Calculated properties

Within HSE06, the H–Mg complex (H$_{i}$–Mg$_{Zn}$) in ZnO is found to have a pairing energy (Mg$_{Zn}^{0}$ + H$_{i}^{+}$ ⇌ (Mg$_{Zn}$–H$_{i}$)$^{+}$, positive means attraction) of 0.00 eV.

Within PBE0, the Li–Li complex (Li$_{i}$–Li$_{Ga}$) in monoclinic Ga$_2$O$_3$ (remark: the host may rearrange around Li_Ga–Li_i(+2)) is found to have a pairing energy (Li$_{Ga}^{+}$ + Li$_{i}^{+}$ ⇌ (Li$_{Ga}$–Li$_{i}$)$^{2+}$, positive means attraction) of 0.42 eV.

Within HSE06, the Li–vacancy complex (Li$_{i}$–v$_{Si}$) in α-quartz SiO$_2$ (remark: the atom fills the vacancy; v_Si–Li_i(-3) may not be converged; v_Si(-4) may not be converged; the host may rearrange around Li_i(-1)) is found to have a pairing energy (Fermi energy at the conduction band edge, positive means attraction) of 3.75 eV.

Within HSE06, Al on Hf's site next to Sc on Hf's site in HfZrO4 [Pc] (an ordered alloy) (remark: the host may rearrange around Al_Hf–Sc_Hf(0)) is found to have a pairing energy (Al$_{Hf}^{0}$ + Sc$_{Hf}^{0}$ ⇌ (Al$_{Hf}$–Sc$_{Hf}$)$^{0}$, positive means attraction) of 1.35 eV.

Within HSE06, the Si–As complex (Si$_{i}$–As$_{Si}$) in Si (remark: As_Si–Si_i(-1) has rearranged away from the named sites) is found to have a pairing energy (As$_{Si}^{+}$ + Si$_{i}^{-}$ + e⁻ ⇌ (As$_{Si}$–Si$_{i}$)$^{-}$, positive means attraction) of 1.32 eV.

Within HSE06, the La–Ga complex (LaZr–GaZr) in monoclinic ZrO$_2$ (remark: the host may rearrange around Ga_Zr–La_Zr(+1); a lower state of Ga_Zr–La_Zr(+1) may be missing; the host may rearrange around Ga_Zr(+1)) is found to have a pairing energy (Ga$_{Zr}^{+}$ + La$_{Zr}^{0}$ ⇌ (Ga$_{Zr}$–La$_{Zr}$)$^{+}$, positive means attraction) of 1.90 eV.

C on As's site next to C on As's site in zinc-blende AlAs [F-43m] was studied in HSE06, where its pairing energy (C$_{As}^{-}$ + C$_{As}^{-}$ ⇌ (C$_{As}$–C$_{As}$)$^{2-}$, positive means attraction) equals -0.62 eV.

The H–Al complex (H$_{i}$–Al$_{Hf}$) in HfO$_2$ [Pca2$_1$, no. 29] was studied in PBE0, where its pairing energy (Al$_{Hf}^{0}$ + H$_{i}^{+}$ ⇌ (Al$_{Hf}$–H$_{i}$)$^{+}$, positive means attraction) equals 0.30 eV, its pairing energy (Al$_{Hf}^{-}$ + H$_{i}^{+}$ ⇌ (Al$_{Hf}$–H$_{i}$)$^{0}$, positive means attraction) equals 0.83 eV and its pairing energy (Al$_{Hf}^{-}$ + H$_{i}^{-}$ ⇌ (Al$_{Hf}$–H$_{i}$)$^{2-}$, positive means attraction) equals -0.02 eV.

The H–Li complex (H$_{i}$–Li$_{Zn}$) in ZnGaInO$_4$ [P2/m, no. 10] (alloy with ordered site occupancy) was studied in r²SCAN, where its pairing energy (Li$_{Zn}^{-}$ + H$_{i}^{+}$ ⇌ (Li$_{Zn}$–H$_{i}$)$^{0}$, positive means attraction) equals 0.89 eV.

Si on C's site next to interstitial N in 4H-SiC [P63mc] was studied in r²SCAN (remark: Si_C–N_i can rearrange into a lower defect; N_i can rearrange into a lower defect), where its pairing energy (Si$_{C}^{0}$ + N$_{i}^{+}$ ⇌ (Si$_{C}$–N$_{i}$)$^{+}$, positive means attraction) equals 1.46 eV and its pairing energy (Si$_{C}^{0}$ + N$_{i}^{-}$ ⇌ (Si$_{C}$–N$_{i}$)$^{-}$, positive means attraction) equals -0.01 eV.

The H–B complex (H$_{i}$–B$_{Si}$) in beta-Si$_3$N$_4$ [P6$_3$/m, no. 176] was studied in PBE0, where its pairing energy (B$_{Si}^{-}$ + H$_{i}^{+}$ ⇌ (B$_{Si}$–H$_{i}$)$^{0}$, positive means attraction) equals 1.21 eV and its pairing energy (B$_{Si}^{-}$ + H$_{i}^{-}$ ⇌ (B$_{Si}$–H$_{i}$)$^{2-}$, positive means attraction) equals -0.37 eV.

Within HSE06, the Y–F complex (YGe–FO) in hexagonal GeO$_2$ (remark: Y_Ge can rearrange into a lower defect) is found to have a pairing energy (Fermi energy at mid-gap, positive means attraction) of 1.96 eV, a pairing energy (Fermi energy at the conduction band edge, positive means attraction) of 0.20 eV and a pairing energy (neutral pair from neutral constituents, positive means attraction) of 4.90 eV.